Computed values

PBE predicts that ordered Ga₀.₇₅Al₀.₂₅Sb [Amm2] (+2% strain along the [010] axis, no transverse cell relaxation) has an E_strained − E_unstrained of 3.034 meV per atom and a tension-positive uniaxial stress of 1.673 GPa.
PBEsol predicts that sphalerite (zinc monosulfide) (+3.6% shear, axes [001] and [110]) has an E_strained − E_unstrained of 3.761 meV per atom and a shear stress component of 1.749 GPa.
CHGNet 0.3.0 (machine-learned potential) predicts that HfCo2Si [P4/mmm] (-0.5% uniaxial strain along [110]) (remark: doubtful: it relaxed to a cell whose proportions differ from the given one's by over 8%) has an E_strained − E_unstrained of 0.140 meV per atom and a tension-positive uniaxial stress of -0.605 GPa.
PBEsol gives ordered Sc₀.₂₅In₀.₇₅N [Cm] (ε_biax = +0.8% in the (001) plane) an E_strained − E_unstrained of 1.112 meV per atom and an average in-plane stress (tensile positive) of 1.582 GPa.
MACE-MPA-0+D3(BJ) (machine-learned potential) predicts that CdSnO3 [R32] (-3% biaxial strain in the (11-20) plane) has an E_strained − E_unstrained of 15.21 meV per atom and an average in-plane stress (tensile positive) of -6.503 GPa.
PET-OMat-S (machine-learned potential) predicts that KNi2Se2 [I4/mmm] (+2.4% biaxial strain in the (001) plane, other dimensions held) has an E_strained − E_unstrained of 5.236 meV per atom and an average in-plane stress (tensile positive) of 1.644 GPa.
PET-OMat-S (machine-learned potential) gives CdMnO2 [C2/m] (+1.6% uniaxial strain along [100]) (remark: doubtful) an E_strained − E_unstrained of 1.278 meV per atom and a tension-positive uniaxial stress of 2.113 GPa.
PBE+D3(BJ) predicts that cadmium dichloride [R3̄m] ((0001) plane strained biaxially by +2%, remaining dimensions unchanged) has an E_strained − E_unstrained of 4.496 meV per atom and an average in-plane stress (tensile positive) of 1.377 GPa.
PET-MAD-S 1.6 (machine-learned potential) gives ordered Ge₀.₂₅Si₀.₇₅O₂ [C2/m] (ε_biax = +0.75% in the (010) plane) an E_strained − E_unstrained of 1.361 meV per atom and an average in-plane stress (tensile positive) of 3.443 GPa.
LDA gives Hf₂ZrNbO₈ [Pmm2] (ε_biax = -1.2% in the (010) plane) an E_strained − E_unstrained of 3.723 meV per atom and an average in-plane stress (tensile positive) of -4.642 GPa.
PBE predicts that rock-salt SnSe [Fm-3m] (-2.4% biaxial strain in the (110) plane) has an E_strained − E_unstrained of 10.11 meV per atom and an average in-plane stress (tensile positive) of -2.500 GPa.
MACE-MPA-0 (machine-learned potential) gives ErZn5 [P6/mmm] (-1.5% uniaxial strain along [0001]) an E_strained − E_unstrained of 1.693 meV per atom and a tension-positive uniaxial stress of -2.178 GPa.
r2SCAN gives hexagonal zinc telluride [P6₃mc] (-1% axial strain in the [0001] direction) an E_strained − E_unstrained of 0.945 meV per atom and a tension-positive uniaxial stress of -0.993 GPa.
rev-vdW-DF2 predicts that HfSSe [P3m1] (+3% shear, axes [0001] and [11̄00]) has an E_strained − E_unstrained of 0.711 meV per atom and a shear stress component of 0.311 GPa.
PET-OMat-S (machine-learned potential) gives CrFeAl₂Ge₂ [P4̄m2] (ε_biax = +1% in the (100) plane) an E_strained − E_unstrained of 2.272 meV per atom and an average in-plane stress (tensile positive) of 2.336 GPa.
PBE+D3(BJ) predicts that MoSSe [P63mc] (+0.75% biaxial strain in the (0001) plane) has an E_strained − E_unstrained of 1.444 meV per atom and an average in-plane stress (tensile positive) of 1.829 GPa.
PET-OMat-S (machine-learned potential) gives ordered Zr₀.₅Ti₀.₅NbN₂ [R3m] (ε_biax = +1% in the (0001) plane) an E_strained − E_unstrained of 2.054 meV per atom and an average in-plane stress (tensile positive) of 3.015 GPa.
PBEsol predicts that antiperovskite Ca₃SnO (ε_biax = -1.5% in the (001) plane) has an E_strained − E_unstrained of 4.050 meV per atom and an average in-plane stress (tensile positive) of -2.142 GPa.
PET-OMat-S (machine-learned potential) predicts that CoAl3 [P4/mmm] (+2.4% biaxial strain in the (001) plane, other dimensions held) has an E_strained − E_unstrained of 15.08 meV per atom and an average in-plane stress (tensile positive) of 6.450 GPa.
PBE predicts that Pb2HfTiO6 [Pmm2] (-0.75% uniaxial strain along [010]) has an E_strained − E_unstrained of 0.418 meV per atom and a tension-positive uniaxial stress of -1.252 GPa.
PET-OMat-S (machine-learned potential) predicts that Pb₃HfNb₂O₉ [Cmmm] (ε_biax = -0.5% in the (001) plane) has an E_strained − E_unstrained of 0.767 meV per atom and an average in-plane stress (tensile positive) of -1.775 GPa.
MACE-MPA-0 (machine-learned potential) predicts that TiRuO4 [Pmn21] (-1.5% uniaxial strain along [001]) has an E_strained − E_unstrained of 0.813 meV per atom and a tension-positive uniaxial stress of -1.488 GPa.
GFN1-xTB (tight binding) predicts that anatase TiO2 [I41/amd] (-2% uniaxial strain along [110]) has an E_strained − E_unstrained of 2.501 meV per atom and a tension-positive uniaxial stress of -3.909 GPa.
MACE-MPA-0 (machine-learned potential) gives PbSiGe₂ [P3m1] (-2.4% axial strain in the [11̄00] direction) an E_strained − E_unstrained of 2.814 meV per atom and a tension-positive uniaxial stress of -1.411 GPa.